First-principles data

| Crystal | Space group | System | Functional | Remark | Result |
|---|---|---|---|---|---|
| amorphous indium-zinc oxide (2:1 In:Zn) | - | O atom (bonded to 3 In and 1 Zn; 3.04 Å from the defect) at an O vacancy with one H 2.8 Å away (charge -1; as H on metal; the missing O was bonded to 3 In; the metals nearest to the vacant site are In at 1.4 Å, Zn at 2.0 Å, Zn at 2.4 Å, In at 2.5 Å and Zn at 3.2 Å) | HSE06 on r²SCAN geometries | such values missed their lab check; a learned potential made the glass; the structure isn't a minimum in HSE06; it may ionize in a larger cell; metals trap two of the electrons, and in HSE06 such forms are almost never as stable as charge +1; the sign means little, as η is near 1 | ¹⁷O quadrupole coupling C_Q (eQV_zz/h) -3.28 MHz |
| wurtzite AlN alloyed with Y at 33.3% of the cation sites | - | (0001) layer under equibiaxial strain of -1%, one Al32Y16N48 special quasi-random cell, domain-wall-free polarity inversion through the h-BN-like layered structure | GGA-PBEsol | not checked against measurements | ΔE_sw (switching barrier) 352.2 meV per formula unit; energy difference between the reversed and initial states at fixed dopant positions 1.6 meV per formula unit |
| BAs | F-43m, No. 216 | (100) equi-biaxial tensile straining with free Poisson relaxation perpendicular to the plane | RPBE | - | true stress averaged over the two in-plane directions at ε_biax = 0.8% 2.26 GPa; true stress averaged over the two in-plane directions at ε_biax = 2% 5.37 GPa; true stress averaged over the two in-plane directions at ε_biax = 4% 9.95 GPa; true stress averaged over the two in-plane directions at ε_biax = 6% 13.8 GPa; true stress averaged over the two in-plane directions at ε_biax = 8% 17.0 GPa; true stress averaged over the two in-plane directions at ε_biax = 10% 19.6 GPa |
| ZnTe (zinc telluride) | F-43m, No. 216 | Si dopant on a Zn site | HSE | - | Si dopant offset from the lattice site at q = -2 1.16 Å |
| clean NiAl(110) surface | - | F atom (bonded to 2 Al of the surface) of reacted hexafluorobutadiene (split into 2 × F (on Al) and C4F4 (on Al and Ni)), adsorbed at an areal density of 1.08/nm² | r²SCAN ΔSCF on r²SCAN+rVV10 geometries | not checked against measurements; other products may be lower | E_B(F 1s) plus adsorbate-free surface work function, minus E_B of F bonded to C in gaseous C4F6 (F–C 1.35 Å) -3.94 eV; initial-state part of the F 1s shift (relative to F bonded to C in gaseous C4F6, F-C 1.35 Å, after adding the adsorbate-free surface's work function) -0.58 eV; final-state (screening) part of the F 1s shift (relative to F bonded to C in gaseous C4F6, F-C 1.35 Å, after adding the adsorbate-free surface's work function) -3.36 eV |
| monoclinic ZrO2 | - | Pb dopant on a Zr site, charge -1, spin 1/2, about C1 symmetry, nucleus: O with 2 Zr at 1.99 to 2.10 Å and 1 Pb at 2.17 Å, 2.17 Å from the atom with the most spin | r²SCAN on HSE06 geometries | this charge is never the stable one | nuclear quadrupole coupling constant of ¹⁷O -1.93 MHz; spin density integrated over the atom's Voronoi cell 0.100 electrons |
| single Co adatom on Pd-substituted Cu(100) (Pd in 1/4 of the top layer) | - | - | GGA-PBEsol | the same calculation in r2SCAN+rVV10 missed its lab check on metal adatoms; the added element's arrangement is assumed | atomic adsorption energy with respect to the isolated atom (negative means binding) -3.718 eV |
| amorphous InGaZnO4 with an amorphous SiO2 overlayer (model #2) | - | added N atom (bonded to 1 Ga at 1.90 Å, 1 Zn at 1.92 Å and 2 In at 2.07 to 2.36 Å; 1.6 Å into the amorphous InGaZnO4 from the interface) at an O vacancy with 2 N in place of 2 O beside it (charge 0; 2.6 Å into the amorphous InGaZnO4 from the interface) in a stack | HSE | one small model of the interface; includes a wider rearrangement of the stack; atoms move off their sites | N IAO charge (ground state) -1.13 e |